Calculated properties

* C3H6NO3⁻ binding to [Ce(H2O)8]³⁺ in water to give [Ce(C3H6NO3)(H2O)6]²⁺ with release of 2 H2O, ligand, in any protonation state: L-serinate: ωB97M-V/C-PCM//B3LYP-D4 with no outer waters (remark: the same calculation in ωB97M-V/SMD missed its lab check) log10 of the complex formation constant at 25 °C 20.6
* complex formation in aqueous solution according to [Ag(C2H3N3)(H2O)2]⁺ + C2H3N3 ⇄ [Ag(C2H3N3)2]⁺ + 2 H2O, ligand, in any protonation state: 1,2,4-triazole: DLPNO-CCSD(T)/CBS//B3LYP-D4 plus ωB97M-V/SMD solvation with no outer waters (remark: the same calculation in ωB97M-V/SMD missed its lab check; the method's mean absolute error on like measurements is 9.5 log units) log10 of the complex formation constant at 25 °C 5.3
* the aqueous equilibrium [Ge(H2O)4]²⁺ + C3H2O4²⁻ ⇌ [Ge(C3H2O4)(H2O)] + 3 H2O, ligand, in any protonation state: malonate: ωB97M-V/C-PCM//B3LYP-D4 with no outer waters (remark: the same calculation in ωB97M-V/SMD missed its lab check) log10 of the complex formation constant at 25 °C 39.8
* the aqueous equilibrium [Cu(H2O)4]⁺ + C7H3NO4²⁻ ⇌ [Cu(C7H3NO4)(H2O)2]⁻ + 2 H2O, ligand, in any protonation state: dipicolinate: ωB97M-V/SMD//B3LYP-D4 with 12 explicit outer waters (remark: this method missed its lab check; the method's mean absolute error on like measurements is 2.5 log units; a structure keeps a stray imaginary mode) log10 of the complex formation constant at 25 °C 7.8, ΔrG° at 25 °C -44.6 kJ/mol
* the aqueous equilibrium [Ru(C2O4)(H2O)4] + C2O4²⁻ ⇌ [Ru(C2O4)2(H2O)2]²⁻ + 2 H2O, ligand, in any protonation state: oxalate: DLPNO-CCSD(T)/CBS//B3LYP-D4 plus ωB97M-V/SMD solvation with no outer waters (remark: the same calculation in ωB97M-V/SMD missed its lab check; the method's mean absolute error on like measurements is 9.5 log units) log10 of the complex formation constant at 25 °C 12.2
* the aqueous equilibrium [InI(H2O)5]²⁺ + I⁻ ⇌ [InI2(H2O)4]⁺ + H2O: ωB97M-V/SMD//B3LYP-D4 with no outer waters (remark: this method missed its lab check; the method's mean absolute error on like measurements is 9.3 log units) log10 of the complex formation constant at 25 °C 7.1, ΔrG° at 25 °C -40.7 kJ/mol
* the aqueous equilibrium [Ce(C5H7O2)(H2O)7]²⁺ + C5H7O2⁻ ⇌ [Ce(C5H7O2)2(H2O)4]⁺ + 3 H2O, ligand, in any protonation state: acetylacetonate: PBE0-D3(BJ)/SMD//B3LYP-D4 with no outer waters (remark: the same calculation in ωB97M-V/SMD missed its lab check; the method's mean absolute error on like measurements is 10.0 log units) log10 of the complex formation constant at 25 °C 11.5
* binding of the H2PO4⁻ anion to [Ge(H2O)4]²⁺ yielding [Ge(H2PO4)(H2O)3]⁺ + H2O in water, ligand, in any protonation state: phosphate: LC-ωPBE-D3(BJ)/SMD//B3LYP-D4 with no outer waters (remark: the same calculation in ωB97M-V/SMD missed its lab check; the method's mean absolute error on like measurements is 10.4 log units) log10 of the complex formation constant at 25 °C 13.3
* solution equilibrium [Pt(H2O)4]^2+ + C10H12N2O8^4- <=> [Pt(C10H12N2O8)]^2- + 4 H2O (water as solvent), ligand, in any protonation state: ethylenediaminetetraacetate: ωB97M-V/SMD//B3LYP-D4 with no outer waters (remark: this method missed its lab check; the method's mean absolute error on like measurements is 9.3 log units) log10 of the complex formation constant at 25 °C 58.0, ΔrG° at 25 °C -331.0 kJ/mol
* aqueous-phase conversion of [Ce(H2O)8]³⁺ to [Ce(C2H6O2)(H2O)6]³⁺ by uptake of neutral C2H6O2 and loss of 2 H2O, ligand, in any protonation state: ethylene glycol: ωB97M-V/SMD//B3LYP-D4 with 12 explicit outer waters (remark: this method missed its lab check; the method's mean absolute error on like measurements is 2.5 log units) log10 of the complex formation constant at 25 °C 2.8, ΔrG° at 25 °C -15.9 kJ/mol
* [Sn(H2PO4)(H2O)4]⁺(aq) + H2PO4⁻(aq) ⇌ [Sn(H2PO4)2(H2O)](aq) + 3 H2O, ligand, in any protonation state: phosphate: ωB97M-V/SMD//B3LYP-D4 with no outer waters (remark: this method missed its lab check; the method's mean absolute error on like measurements is 9.3 log units) log10 of the complex formation constant at 25 °C 10.4, ΔrG° at 25 °C -59.5 kJ/mol
* aqueous binding of C3H2O4²⁻ to [VO(H2O)5]²⁺ yielding [VO(C3H2O4)(H2O)3] + 2 H2O, ligand, in any protonation state: malonate: ωB97M-V/SMD//B3LYP-D4 with no outer waters (remark: this method missed its lab check; the method's mean absolute error on like measurements is 9.3 log units) log10 of the complex formation constant at 25 °C 22.6, ΔrG° at 25 °C -129.0 kJ/mol
* binding of the C2H4NO2⁻ anion to [Bi(C2H5NO2)(OH)(H2O)3]²⁺ yielding [Bi(C2H4NO2)2(H2O)3]⁺ + H2O in water, ligand, in any protonation state: glycinate: ωB97M-V/SMD//B3LYP-D4 with no outer waters (remark: this method missed its lab check; the method's mean absolute error on like measurements is 9.3 log units) log10 of the complex formation constant at 25 °C 13.4, ΔrG° at 25 °C -76.5 kJ/mol
* the aqueous equilibrium [Ti(H2O)6]³⁺ + C2H6O7P2²⁻ ⇌ [Ti(C2H6O7P2)(H2O)4]⁺ + 2 H2O, ligand, in any protonation state: 1-hydroxyethane-1,1-diphosphonate: PBE0-D3(BJ)/SMD//B3LYP-D4 with no outer waters (remark: the same calculation in ωB97M-V/SMD missed its lab check; the method's mean absolute error on like measurements is 10.0 log units) log10 of the complex formation constant at 25 °C 25.5
* aqueous equilibrium [Ce(H2O)8]³⁺ + C4H2O4²⁻ ⇌ [Ce(C4H2O4)(H2O)8]⁺, ligand, in any protonation state: maleate: PBE0-D3(BJ)/SMD//B3LYP-D4 with no outer waters (remark: the same calculation in ωB97M-V/SMD missed its lab check; the method's mean absolute error on like measurements is 10.0 log units) log10 of the complex formation constant at 25 °C 11.0
* reaction [Cd(C2H3N3)(H2O)5]²⁺ + C2H3N3 ⇌ [Cd(C2H3N3)2(H2O)4]²⁺ + H2O in aqueous solution, ligand, in any protonation state: 1,2,4-triazole: r²SCAN-D4/SMD//B3LYP-D4 with no outer waters (remark: the same calculation in ωB97M-V/SMD missed its lab check; the method's mean absolute error on like measurements is 10.1 log units) log10 of the complex formation constant at 25 °C 0.0
* reaction [Zn(NH2OH)2(H2O)4]²⁺ + NH2OH ⇌ [Zn(NH2OH)3(H2O)3]²⁺ + H2O in aqueous solution, ligand, in any protonation state: hydroxylamine: ωB97M-V/C-PCM//B3LYP-D4 with no outer waters (remark: the same calculation in ωB97M-V/SMD missed its lab check; a structure keeps a stray imaginary mode) log10 of the complex formation constant at 25 °C 1.4
* C2H4NO2⁻ binding to [Ir(H2O)6]³⁺ in water to give [Ir(C2H4NO2)(H2O)4]²⁺ with release of 2 H2O, ligand, in any protonation state: glycinate: ωB97M-V/C-PCM//B3LYP-D4 with no outer waters (remark: the same calculation in ωB97M-V/SMD missed its lab check) log10 of the complex formation constant at 25 °C 40.8
* reaction [Fe(C3H4N2)(H2O)5]²⁺ + C3H4N2 ⇌ [Fe(C3H4N2)2(H2O)4]²⁺ + H2O in aqueous solution, ligand, in any protonation state: imidazole: r²SCAN-D4/SMD//B3LYP-D4 with no outer waters (remark: the same calculation in ωB97M-V/SMD missed its lab check; the method's mean absolute error on like measurements is 10.1 log units) log10 of the complex formation constant at 25 °C 2.7
* [Bi(NH3)2(H2O)6]^3+ + NH3 <=> [Bi(NH3)3(H2O)5]^3+ + H2O (aqueous): ωB97M-V/SMD//B3LYP-D4 with 12 explicit outer waters plus a DLPNO-CCSD(T) correction found without them (remark: the same calculation in ωB97M-V/SMD missed its lab check; the method's mean absolute error on like measurements is 2.3 log units) log10 of the complex formation constant at 25 °C 2.3
* aqueous-phase reaction of [Ga(H2PO4)2(H2O)4]⁺ with H2PO4⁻ giving [Ga(H2PO4)3(H2O)3] + H2O, ligand, in any protonation state: phosphate: ωB97M-V/C-PCM//B3LYP-D4 with no outer waters (remark: the same calculation in ωB97M-V/SMD missed its lab check; a structure keeps a stray imaginary mode) log10 of the complex formation constant at 25 °C 14.0
* aqueous equilibrium [Cu(NH2OH)2]⁺ + NH2OH ⇌ [Cu(NH2OH)3]⁺, ligand, in any protonation state: hydroxylamine: r²SCAN-D4/SMD//B3LYP-D4 with 12 explicit outer waters (remark: the same calculation in ωB97M-V/SMD missed its lab check; the method's mean absolute error on like measurements is 2.9 log units; a species may have a lower form) log10 of the complex formation constant at 25 °C 0.3
* solution equilibrium [Ba(H2O)9]^2+ + C2H4O7P2^4- <=> [Ba(C2H4O7P2)(H2O)4]^2- + 5 H2O (water as solvent), ligand, in any protonation state: 1-hydroxyethane-1,1-diphosphonate: r²SCAN-D4/SMD//B3LYP-D4 with 12 explicit outer waters (remark: the same calculation in ωB97M-V/SMD missed its lab check; the method's mean absolute error on like measurements is 2.9 log units) log10 of the complex formation constant at 25 °C 6.4
* binding of C6H5O7³⁻ to [Ce(H2O)8]³⁺ in water to give [Ce(C6H5O7)(H2O)6] and 2 H2O, ligand, in any protonation state: citrate: r²SCAN-D4/SMD//B3LYP-D4 with 12 explicit outer waters (remark: the same calculation in ωB97M-V/SMD missed its lab check; the method's mean absolute error on like measurements is 2.9 log units; Ce's f orbital was held fixed, which can move it by several kJ/mol) log10 of the complex formation constant at 25 °C 13.3